DFT results

GeSb2Te4 (space group R3m), -2% biaxial strain in the (0001) plane by rVV10 -> energy relative to the unstrained cell 5.973 meV/atom, mean in-plane stress, positive in tension -1.470 GPa
Li2CsTeBr (space group I4mm) by r2SCAN-L -> electron effective mass 0.40 electron masses
Zn2STe (space group P3m1) by r2SCAN meta-GGA -> volume 23.9 Å³ per atom
ThBaRb2Se4 (space group P2/m) by DFT (PBEsol) -> static dielectric constant 12.2
Zr2HfLuN (space group P4/mmm) by HSEsol+SOC -> density of states within about 0.2 eV of the Fermi level 0.727 states/eV per atom
SrMg2SbBi (space group P3m1) by HSE06 hybrid DFT -> calculated band gap 1.39 eV
PdLaGe2Si (space group I4mm), (100)-plane biaxial strain: -1% by HISS -> calculated band gap 0.00 eV
RbZnGaBr6 (space group P312) by DFT (PBEsol) (remark: without LO-TO splitting) -> highest zone-center phonon 214 cm⁻¹
AlTa2 (space group I4/mmm) by DFT (PBEsol) -> lowest optical phonon at the zone centre (negative if imaginary) 146.3 cm⁻¹
CoTa4P (space group I422) by DFT (PBEsol) (remark: doubtful) -> phonon-limited resistivity at 300 K 81.4 μΩ cm
Cu4SnSiS6 (space group Cm) by MACE-MPA-0 (machine-learned potential) -> volume 19.1 Å³ per atom
Hg3CdSeTe3 (space group Amm2) by DFT (PBEsol) -> shear modulus (Hill average) 13.52 GPa, Young's modulus (Hill average) 36.76 GPa, Poisson's ratio (Hill average) 0.360, longitudinal speed of sound in a polycrystal 2.890 km/s, transverse speed of sound in a polycrystal 1.353 km/s, elastic Debye temperature 141.3 K